First-principles data

We ran TPSS on W3MoGe2Si6 (Pm) and found that its density of states within about 0.4 eV of the Fermi level is 0.143 states/eV per atom.
We ran DFT (r2SCAN) on PtSeS (No. 10) (remark: doubtful: it includes the strain energy of another functional's geometry) and found that its formation energy is -0.45 eV per atom.
We ran DFT (PBEsol) on Hf_{Mo} in beta-MoGe2 (No. 139) (1 in 16) and found that its density of states within about 0.4 eV of the Fermi level is 0.300 states/eV per atom.
We ran DFT (r2SCAN) on the (11-20) surface plane of FeCN2 (No. 194) (6.1 Å film) (remark: not the ground state; doubtful) and found that its electron affinity is 4.07 eV.
We ran DFT-LDA on neutral Ga_{Al} (next to 4 Ag, 7 Al and 1 Ga) in Al6GaAg2 (No. 12) (27-atom cell) and found that its density of states within about 0.4 eV of the Fermi level is 0.403 states/eV per atom.
When IrRh5Pt2Al8 (Fmmm) is calculated with hybrid DFT (HSE06), the volume is 13.5 Å³ per atom.
We ran r²SCAN+D3(BJ)-ATM on In substituting for Cu (site 1 of 2) in Cu2ZnSnO4 (Pmm2) (1 in 8) (remark: doubtful: the cells may differ in a second way, such as a distortion that only some of them made, so their differences needn't come from the stated change) and found that its density of states within about 0.4 eV of the Fermi level is 0.162 states/eV per atom.
We ran DFT (r2SCAN) on Pb_{Ga} in GaZnSc2 (No. 123) (1 in 8) and found that its density of states within about 0.4 eV of the Fermi level is 0.571 states/eV per atom.
When GaAuTe2 (No. 1) is calculated with rVV10, the lattice constant a is 4.442 Å, the lattice constant b is 7.463 Å and the lattice constant c is 8.366 Å.
We ran DFT (r2SCAN) on Zr_{La} in Ni3RuLa2 (No. 166) (1 in 8) and found that its substitution energy is -0.14 eV.
When MoBr4 (C2/m) is calculated with MS2, the computed band gap is 0.00 eV.
When Y_{Sn} in A15 SnMo3 (1 in 8) is calculated with hybrid DFT (HSE06), the density of states within about 0.4 eV of the Fermi level is 0.458 states/eV per atom.
We ran MACE-MPA-0 (machine-learned potential) on Sn3Y4La2O2 (No. 139) and found that its bulk modulus is 59 GPa.
When Zr substituting for V in B2 VRu (Pm-3m) (1 in 16) is calculated with DFT (PBEsol), the substitution energy is -0.18 eV.
When BiNbZr6 (No. 38) is calculated with r²SCAN+SOC, the formation energy is -0.05 eV per atom.
When Ru_{Cu} in MoCuO4-III (No. 2) (1 in 4) is calculated with DFT (r2SCAN) (remark: not the ground state), the density of states within about 0.4 eV of the Fermi level is 0.312 states/eV per atom, the spin polarisation near the Fermi level is -93.34 %, the net spin moment of the cell is 3 μB and the largest spin moment on one atom is 1.121 μB.
We ran vdW-DF3-opt2 on Zn2Ge2TeSe (Pm) and found that its density of states within about 0.4 eV of the Fermi level is 0.366 states/eV per atom and its energy of mixing from ZnGeTe and ZnGeSe in the P3m1 structure is 7.026 meV/atom.
We ran DFT (r2SCAN) on Y_{Ag} in AgBC4N4 (No. 215) (1 in 4) and found that its net spin moment of the cell is 2 μB and its largest spin moment on one atom is 0.226 μB.
When Pd4LaP2 (No. 136) is calculated with hybrid DFT (HSE06), the density of states within about 0.4 eV of the Fermi level is 0.488 states/eV per atom.
When a neutral Mg vacancy (site 1 of 5) in Mg12In3Bi (P4/mmm) (32-atom cell) is calculated with DFT-LDA, the density of states within about 0.4 eV of the Fermi level is 0.395 states/eV per atom.
We ran r²SCAN+SOC on Al_{Pt} in Pt4BaGe12 (No. 204) (1 in 8) and found that its density of states within about 0.4 eV of the Fermi level is 0.441 states/eV per atom.
When Mo10B4AsP (I422) is calculated with DFT (r2SCAN), the bulk modulus is 281 GPa.
We ran r²SCAN+rVV10 on a 2D slab of TlBr (No. 63) (4 layers) and found that its mean distance to the nearest neighbour is 3.101 Å, its height between the outermost atoms is 21.91 Å and its mean spacing of the layers is 6.153 Å.
We ran DFT (PBEsol) on Ba2Au3Ga4Ge (P-4m2) and found that its density of states within about 0.4 eV of the Fermi level is 0.492 states/eV per atom.